Relaxed structures from a DFT study of the bcc W(110) / 4 atomic planes of W2N (fcc metal with ordered N in half of its octahedral holes)(001) / bcc W(110) junction

They can include metastable forms and reference structures, such as a clean host or a free molecule. Learned potentials proposed many of the starting structures, and made any amorphous part.

One of the parted halves (W40), relaxed in r2SCAN with the first 16 atoms held:
40
Lattice="4.4172 0 0 0 12.7389 0 0 0 42" pbc="T T F"
W 2.209 0 6.5
W 0 1.592 6.5
W 2.209 3.185 6.5
W 0 4.777 6.5
W 2.209 6.369 6.5
W 0 7.962 6.5
W 2.209 9.554 6.5
W 0 11.147 6.5
W 0 0 8.751
W 2.209 1.592 8.751
W 0 3.185 8.751
W 2.209 4.777 8.751
W 0 6.369 8.751
W 2.209 7.962 8.751
W 0 9.554 8.751
W 2.209 11.147 8.751
W 2.208 0 11.003
W 0 1.593 11.003
W 2.208 3.184 11.003
W 0 4.777 11.003
W 2.208 6.369 11.003
W 0 7.962 11.003
W 2.208 9.554 11.003
W 0 11.147 11.003
W 0 0 13.257
W 2.208 1.592 13.256
W 0 3.185 13.256
W 2.208 4.777 13.256
W 0 6.369 13.256
W 2.208 7.962 13.256
W 0 9.554 13.256
W 2.208 11.146 13.256
W 2.208 -0.001 15.433
W 0 1.592 15.433
W 2.208 3.184 15.434
W 0 4.777 15.434
W 2.208 6.369 15.434
W 0 7.962 15.434
W 2.208 9.554 15.434
W 4.416 11.146 15.434

One of the parted halves (N12W64), relaxed in r2SCAN with the first 16 atoms held:
76
Lattice="4.4172 0 0 0 12.7389 0 0 0 42" pbc="T T F"
W 2.154 1.4 32.828
W 4.363 2.992 32.828
W 2.154 4.584 32.828
W 4.363 6.177 32.828
W 2.154 7.769 32.828
W 4.363 9.361 32.828
W 2.154 10.954 32.828
W 4.363 12.546 32.828
W 4.363 1.4 35.078
W 2.154 2.992 35.078
W 4.363 4.584 35.078
W 2.154 6.177 35.078
W 4.363 7.769 35.078
W 2.154 9.361 35.078
W 4.363 10.954 35.078
W 2.154 12.546 35.078
N 3.955 5.793 17.414
W 2.73 7.411 17.471
N 1.93 3.671 17.613
N 4.218 1.807 17.746
W 4.359 3.967 17.793
W 2.026 1.469 17.885
W 2.116 10.902 18.015
W 4.352 9.242 18.065
W 4.281 12.422 18.109
N 2.088 6.423 19.208
W 4.35 6.37 19.414
W 1.882 4.358 19.574
W 2.046 8.646 19.615
N 2.12 2.202 19.79
W 4.36 2.066 19.904
W 1.922 0.006 19.974
N 2.133 10.678 20.18
W 4.322 10.74 20.21
W 4.296 4.384 21.45
W 2.269 6.383 21.458
N 2.12 4.233 21.632
W 4.305 8.319 21.585
N 2.09 8.495 21.695
W 2.411 2.148 21.831
N 2.252 12.681 22.028
W 2.161 10.544 22.312
W 4.369 12.526 22.269
N 4.383 4.445 23.649
W 4.382 2.343 23.707
W 4.335 6.529 23.659
W 2.11 4.815 23.788
W 2.112 8.062 23.767
N 0.952 11.533 23.838
N 2.151 2.694 23.853
W 4.326 9.808 23.861
W 2.078 0.608 23.979
W 4.358 4.565 25.892
W 2.166 2.884 25.963
W 2.149 6.24 25.979
W 4.355 7.839 25.999
W 4.357 1.288 26.131
W 2.165 9.42 26.101
W 4.369 10.997 26.176
W 2.16 12.477 26.34
W 4.363 3.012 28.25
W 2.152 4.585 28.219
W 4.362 6.171 28.245
W 2.153 7.769 28.285
W 4.365 9.351 28.349
W 2.151 1.429 28.366
W 2.161 10.924 28.429
W 4.361 12.547 28.439
W 4.361 4.592 30.528
W 2.154 6.169 30.539
W 4.361 1.419 30.587
W 2.153 3.016 30.553
W 4.364 7.747 30.558
W 2.155 9.333 30.585
W 4.364 10.943 30.608
W 2.154 12.548 30.618
